HSE06 hybrid DFT gives N on O's site next to N on O's site in monoclinic HfO2 (space group P21/c) (charge +1, spin 1/2, on the O site with 3 Hf at a mean 2.08 Å and the O site with 3 Hf at a mean 2.08 Å, about C1 symmetry, nucleus: Hf with 6 O at 2.04 to 2.26 Å and 1 N at 2.19 Å, 3.04 Å from the atom with the most spin) (remark: the isotropic part lacks core polarization) a ¹⁷⁷Hf isotropic hyperfine parameter a_iso of 81.9 MHz and a ¹⁷⁷Hf anisotropic hyperfine parameter b (A∥ = a + 2b) of 6.31 MHz.